When a neutral V_Ge center (next to 3 Si and 1 Sn) in Sn₂GeSi in No. 156 (periodic cell with 32 atoms) is calculated with DFT-PBE, the electronic density of states near the Fermi level (within about 0.4 eV) is 0.215 states/eV per atom.
When an As_S center (next to 3 Ta) in TaMoS₄ in No. 187 (25% As-doped, under -1.2% (0001) epitaxial strain) is calculated with PBE+D3(BJ), the cell parameter a is 3.188 Å, the c-axis length is 12.62 Å, the avg. dopant–NN distance (3 neighbors) is 2.787 Å and the change in average atomic volume is 4.893 %.